Al at the (11-24)[1-100] symmetric tilt grain boundary in hcp Ru, solute coverage of 1.55 nm⁻²; DFT-PBEsol (remark: the same calculation in r2SCAN missed its lab check); lowest segregation energy E_seg,min with respect to the most stable solute site in bulk Ru (negative if bound) -0.59 eV